With r2SCAN, we obtain for BiSc4NdSb4 (I4/m, No. 87) (face: (0 0 1)) a contribution of {001} to the surface area of the equilibrium crystal shape (ECS) of 37 %.